Simulation summary

With PBEsol, we obtain for ZrSSe (space group No. 62) a volume per atom of 20.9 Å³ per atom.

Calculations on the (100) Sc3NiZn2 surface (space group No. 65) (slab thickness = 11.6 Å) with LDA yield a DOS near EF (about ±0.2 eV) of 0.853 states/eV per atom.

With HSE06, we obtain for the (10-10) surface of Ca2Cu3Zn (space group P63/mmc) (4.6 Å film) a calculated Eg of 0.00 eV.

Calculations on Ca3PtZn3 (space group No. 2) with PBEsol yield a DOS near EF (about ±0.4 eV) of 0.600 states/eV per atom.

With DD-r²SCANH, we obtain for Sr6HfO8 (space group Fm-3m) a calculated largest spacing between adjacent energy levels near the Fermi level of 6.626 eV and a calculated electronic gap between occupied and empty levels of 6.626 eV.

With WC, we obtain for the (010) CdHgS2 surface (space group No. 26) (slab thickness = 7.2 Å) an IP of 5.81 eV.

With vdW-DF-C09, we obtain for the (110) WCr4 surface (space group No. 87) (slab thickness = 9.2 Å) a work function of 3.63 eV.

Calculations on the (001) Ca2LaSbO6 surface (space group No. 14) (slab thickness = 12.3 Å) with HSE06 (remark: doubtful: the cells may differ in a second way, such as a distortion that only some of them made, so their differences needn't come from the stated change) yield a calculated direct band gap of 4.071 eV.

Calculations on the point defect Au_Mg in SrMg2H6 (space group No. 123) (on 1 of 8 sublattice sites) with HSE06 yield a calculated electronic gap between occupied and empty levels of 0.538 eV, a total spin moment ms of the cell of 1 Bohr magnetons and a largest local spin magnetic moment μ_spin of 0.273 Bohr magnetons.

With MACE-MPA-0 (machine-learned potential), we obtain for the point defect v_Se (q = 0) (site 1 of 2) in PtSeTe (space group No. 12) (supercell size: 36 atoms, reference: pure elements) (remark: doubtful: it includes the strain energy of another functional's geometry) a defect formation energy of 1.63 eV.

Calculations on the (100) CeFe2P2 surface (space group No. 139) (slab thickness = 5.7 Å) with PBEsol yield a surface energy per unit area of 2.26 J/m^2.

With r2SCAN, we obtain for a (10-10) film of BaSr2Au6 (about 7 Å thick ({11-20} on the underlying hexagonal axes), with Cu for the outermost Au) a DOS near EF (about ±0.2 eV) of 0.369 states/eV per atom.

With r2SCAN, we obtain for YPdAuAg (space group No. 119) a volume per atom of 18.8 Å³ per atom.

With HSE06, we obtain for the point defect As_S in a sheet of Hf2SSe3 (x_As = 12.5%) a calculated largest spacing between adjacent energy levels near the Fermi level of 1.233 eV and a calculated electronic gap between occupied and empty levels of 0.000 eV.

Calculations on the point defect H_i (q = 0) in Ta2Mo (space group No. 139) (27-atom simulation cell) with rev-vdW-DF2 yield a DOS near EF (about ±0.4 eV) of 0.847 states/eV per atom.

With r2SCAN, we obtain for Ba2SrAlO (space group P4/mmm) a formation enthalpy of -1.22 eV atom⁻¹.